Formula & Space group & Theory & Volume [Å³ per atom] \\
\hline
CsCdSbSe3 & P21/c & r2SCAN+rVV10 & 32.8 \\